Calculated properties

Si, Te-Au pair (Te_Si–Au_Si), charge 0, spin 1/2, about Cs symmetry, nucleus: Si with 4 Si at 2.32 to 2.36 Å, 3.84 Å from the atom with the most spin, mean of 2 alike by r²SCAN on HSE06 geometries -> N↑ − N↓ in the atom's Voronoi cell 0.020 electrons
monoclinic HfO2 (P2_1/c), Ta-Sc pair (Ta_Hf–Sc_Hf), charge -1, spin 1/2, about C1 symmetry, nucleus: Hf with 7 O at 2.05 to 2.25 Å, 3.44 Å from the atom with the most spin by HSE06 -> N↑ − N↓ in the atom's Voronoi cell 0.008 electrons, Nd↑ − Nd↓ in the atom's PAW sphere 0.007 electrons
HfZrO4 (Pc), vacancy-La pair (v_O–La_Zr), polar orthorhombic phase, Hf and Zr in alternate (001) planes, charge 0, spin 1/2, on the O site with 1 Hf and 2 Zr at a mean 2.11 Å, about C1 symmetry, nucleus: La with 7 O at 2.30 to 2.81 Å, part of the defect, 3.71 Å from the atom with the most spin by HSE06 -> N↑ − N↓ in the atom's Voronoi cell 0.199 electrons, local s-channel spin population (PAW-sphere projection) 0.007 electrons, p contribution to the site's PAW-sphere spin magnetisation 0.018 electrons, Nd↑ − Nd↓ in the atom's PAW sphere 0.042 electrons, f component of the site's PAW-sphere spin magnetisation 0.009 electrons
4H-SiC (P6_3mc), B-Al pair (B_C–Al_Si), 4H polytype, charge -1, spin 1/2, on the hexagonal site of Si and the quasi-cubic site of C, about Cs symmetry, nucleus: Si with 3 C at 1.89 to 1.90 Å and 1 B at 1.91 Å, 1.91 Å from the atom with the most spin by DD-PBE0 on HSE06 geometries -> N↑ − N↓ in the atom's Voronoi cell 0.013 electrons
GaP, vacancy-Mg pair (v_P–Mg_Ga), charge +1, spin 1/2, about C3v symmetry, nucleus: P with 3 Ga at 2.32 to 2.35 Å and 1 Mg at 2.46 Å, 4.65 Å from the atom with the most spin, mean of 3 alike by PBEsol on HSE06 geometries (remark: this charge is never the stable one) -> N↑ − N↓ in the atom's Voronoi cell 0.012 electrons